Simulation summary

| Crystal | Case | Functional | Remark | Result |
|---|---|---|---|---|
| Si(100)-(2×1), with one H on each dimer atom | etch step (*Si)2(*SiH)Si(OH) + H2O(g) + H2O(g) → (*Si)(*SiH)Si(OH)2 + *SiH + H2O(g) (H2O breaking the Si-Si back bond, with a second H2O as the proton's relay), 1.18 nm² cell | transition-state theory on ωB97M-V//r2SCAN+rVV10 with a CCSD(T) cluster correction | r2SCAN+rVV10 missed its lab check on barriers | log10 k_ads→TS (s⁻¹) at 25 °C, adsorbed state as reactant -20.7; log10 k_ads→TS (s⁻¹) at 250 °C, adsorbed state as reactant -7.4; log10 k_ads→TS (s⁻¹) at 600 °C, adsorbed state as reactant -0.3 |
| otherwise H-saturated Si(110) | reaction AsH3(g) → AsH2* + H* (dissociative adsorption) at two bonded surface atoms (bare Ge and bare Ge), surface cell area 1.25 nm² | transition-state theory on r2SCAN+rVV10 | this method missed its lab check on barriers | log10 k_ads→TS (k in s⁻¹) at 800 °C 10.1; log10 k_ads→TS (k in s⁻¹) at 1000 °C 10.5 |
| silanol-terminated SiO₂(101) in the α-cristobalite structure, αOH = 4.9 OH/nm² (single silanols only) | reaction O-InMe2* + H2O → O-InMe(OH)* + CH4 (co-reactant's ligand exchange; following O-H* + InMe3 → O-InMe2* + CH4; the grafted In is bonded to one O and one OH of the surface), surface cell area 1.63 nm² | transition-state theory on r2SCAN+rVV10 | this method missed its lab check on barriers | log10 k_ads→TS (k in s⁻¹) at 300 °C 4.7; log10 k_ads→TS (k in s⁻¹) at 400 °C 6.0 |